| Formula | Case | Theory | Net p spin on the atom (in its PAW sphere) [electrons] |
|---|---|---|---|
| zincite (ZnO) | N–vacancy complex (NO–VO), charge +2, spin 1/2, about Cs symmetry, nucleus: O with 4 Zn at 1.96 to 2.00 Å, 3.17 Å from the atom with the most spin, mean of 2 alike | HSE | 0.043 |